Simulation summary

We ran HSE06 on ZnNbVO6 (Cm) and found that its calculated minimum direct energy gap is 3.89 eV.